Computed values

When the reaction H2O(g) → OH* + H* (dissociative adsorption; OH goes to the Ga atom and H to the As atom) at two bonded surface atoms (bare Ga and bare As) on clean (110) surface of GaAs (1.35 nm² cell) is calculated with r2SCAN+rVV10, the change in activation energy on including ZPE, with the adsorbed state as the initial state is -0.19 eV, the ZPE correction to the transition state energy, referenced to the separated reactants is -0.09 eV, the zero-point energy correction to the adsorption energy before reaction is 0.10 eV and the zero-point vibrational contribution to the energy of reaction, with the separated reactants as the zero of energy and the product as the final state is -0.03 eV.

We ran r2SCAN+rVV10 on the etch step (*O)SiF3 + H(g) → *O• + SiHF3(g) (H• breaking the last Si-O back bond, from the Si side; once the site has reacted with 2 HF) on amorphous SiO2 surface with an F coverage of 4.1 nm⁻² (at a site where one Si atom starts bonded to F at 1.56, F at 1.57, F at 1.57, O at 1.60 Å, 1.45 nm² cell) (remark: one patch of a glass that a learned potential made; one site of one small amorphous model; other bonds change too; the surface is metastable, as it has a lower form) and found that its ZPE(TS) − ZPE(adsorbed state) is 0.11 eV, its ZPE correction to the transition-state energy (vs. separated reactants) is 0.14 eV and its ZPVE correction to ΔE_rxn (separated products relative to separated reactants) is 0.14 eV.

When the etch step (*Si)(*SiH)2Si(CH3) + H2O(g) → (*Si)(*SiH)Si(CH3)(OH) + *SiH2 (H2O breaking the Si-Si chain bond) on Si(110) surface with each topmost Si atom bonded to one H atom (1.25 nm² cell) is calculated with r2SCAN+rVV10, the ΔE_ZPE, adsorbed reactant to TS is -0.08 eV, the zero-point energy correction to the TS energy with respect to the isolated reactants is -0.05 eV, the ZPE correction to the reactant adsorption energy is 0.03 eV and the zero-point energy difference, product minus isolated reactants is 0.05 eV.

When the etch step H(g) → H (on its neighbour Si), with the surface's Si-Si parted (the first reaction of H• near the Si-Si back bond of (*GeCl)(*Si)2SiCl) on Si0.5Ge0.5(100)-(2×1) with one Cl per dimer atom (near the site: one Si atom starts bonded to Si at 2.36, Si at 2.36, Si at 2.39, Ge at 2.41 Å, 1.22 nm² cell) is calculated with r2SCAN+rVV10 (remark: one random arrangement of the alloy; the saddle may be that of another motion), the ZPE(TS) − ZPE(adsorbed state) is 0.01 eV and the ZPE correction to the transition-state energy (vs. separated reactants) is 0.04 eV.